Simulation summary

RhCl(CO)2* → Rh(CO)2* + Cl* on Si-terminated RhSi(011) (MnP type, b < a < c) with 20.2 Rh nm⁻² preadsorbed, 1.58 nm² cell by rev-vdW-DF2 (remark: this method missed its lab check on clean surfaces' barriers; the surface itself rearranges) => E_a,app (from the gas-phase reactant) -4.78 eV
V_O near the SiO2/polar-face 4H-SiC interface (model 3), 3.2 Å into the amorphous SiO2 from interface 1, the Si face, (0001), of 4H-SiC against SiO2, at a site bonded to 2 Si by HSE06 hybrid DFT (remark: one site in one model; this method missed its lab check; includes rebonding) => mass-weighted displacement ΔQ between charge states +2 and 0 9.2 amu^½ Å
tetragonal TiAl3 [I4/mmm, tetragonal], sulfur interstitial migration, in the fastest direction, within the (001) plane, under 1 bar of S2, as if the solution stayed dilute and no compound formed by RPBE + harmonic transition-state theory on rescaled r²SCAN geometries and vibrations (remark: not checked against measurements; one saddle of the network is mostly a move of host atoms, with an assumed prefactor) => log10 permeability in atoms/(m·s) at 100 °C -12.5, log10 permeability in atoms/(m·s) at 400 °C 0.6, log10 permeability in atoms/(m·s) at 800 °C 6.8
reaction Rh(MeCp)(chd)* + O* → Rh(cyclo[CH2CHCHCHCHCH])(MeCp)* + OH* on Rh(211) precovered with 7.9 O per nm², 1.78 nm² cell, chd: 1,3-cyclohexadiene by rev-vdW-DF2 (remark: this method missed its lab check on clean surfaces' barriers; the layer rearranges into a higher form than its reference, and a lower one may exist; it binds differently on the clean surface; the clean surface's cell may differ in width) => transition-state energy relative to that on the clean surface, both referenced to the gas phase 2.52 eV